We ran r²SCAN+rVV10 on ZrSi2S6 [P-3m1] and found that its magnetic moment is 0.0 μB per atom.